{"compound": "NaCaIrH6 (sodium calcium iridium hydride)", "space_group": "F-43m", "system": "point defect Vac_Ir^0, 72-atom cell", "method": "HSE06", "theoretical E_LUMO − E_HOMO [eV]": 0.000}
{"compound": "intermetallic Ta5Ru", "system": "thin film exposing the (010) face, about 14 Å thick ({110} on the underlying cubic axes)", "method": "r2SCAN", "WF [eV]": 4.81}
{"compound": "intermetallic Ta4W3", "space_group": "R-3m", "system": "point defect Hf_Ta (next to 4 Ta and 4 W), 1 in 16", "method": "r²SCAN+SOC", "substitution energy E_sub [eV]": 0.64}
{"compound": "intermetallic ScTiIr(10-10) surface", "space_group": "P-62m", "system": "9.4 Å film", "method": "PBEsol", "E_surf [J/m^2]": 2.19}
{"compound": "intermetallic Ni4Au3In2", "space_group": "C2/m", "method": "r2SCAN", "incompressibility [GPa]": 159}
{"compound": "Mg2Mo3O8", "space_group": "P63mc", "system": "Ge substituting for O (next to 2 Mg and 2 Mo), 1 in 16", "method": "HSEsol", "remark": "doubtful: the cell's symmetry or starting geometry may have kept it from a lower structure", "density of states within about 0.4 eV of the Fermi energy [states/eV per atom]": 0.172}
{"compound": "intermetallic MgLaPd2Al(100) surface", "space_group": "P4/nmm", "system": "10.7 Å film", "method": "HISS", "WF [eV]": 3.46}
{"compound": "Ti4BN2", "space_group": "Cmcm", "system": "point defect As_N, 1 in 12", "method": "r²SCAN+SOC", "remark": "doubtful: it includes the strain energy of another functional's geometry", "substitution energy E_sub [eV]": 5.11}
{"compound": "Hf4ZrSSe9", "space_group": "P3m1", "system": "point defect H_i^0, 45-atom cell", "method": "rVV10", "remark": "doubtful", "total magnetic moment per cell [Bohr magnetons]": 0.356, "largest local magnetic moment (spin contribution) [Bohr magnetons]": 0.052}
{"compound": "YSc4In2N7 (yttrium scandium indium nitride)", "space_group": "C2/m", "method": "HSE06", "theoretical largest energy gap near the Fermi level [eV]": 1.937, "theoretical E_LUMO − E_HOMO [eV]": 1.937}
{"compound": "Yb2SnGe2 (ytterbium tin germanide)", "space_group": "P4/mbm", "system": "point defect Al_Ge, 1 in 12", "method": "SevenNet-l3i5 (machine-learned potential)", "substitution energy E_sub [eV]": 0.65}
{"compound": "Hf2GaC (hafnium gallium carbide)", "space_group": "P63/mmc", "method": "PBEsol", "volume per atom [Å³ per atom]": 15.9}
{"compound": "open-framework elemental silicon (Si24)", "space_group": "Cmcm", "system": "point defect Ag_Si (site 1 of 3), 2.78% Ag", "method": "TPSS", "largest local magnetic moment (spin contribution) [Bohr magnetons]": 0.093}
{"compound": "intermetallic SrLaAuIn", "space_group": "F-43m", "system": "point defect Lu_La, 1 in 8", "method": "vdW-DF2", "density of states within about 0.4 eV of the Fermi energy [states/eV per atom]": 0.699}
{"compound": "tetratantalum hafnium pentacarbide (HfTa4C5)", "space_group": "I4/m", "system": "(001) face, 8.9 Å film", "method": "PBEsol", "remark": "doubtful", "density of states within about 0.2 eV of the Fermi energy [states/eV per atom]": 0.290}
{"compound": "intermetallic ZrNiAuAl(10-10) surface", "space_group": "P-3m1", "system": "7.4 Å film", "method": "r2SCAN", "WF [eV]": 3.96}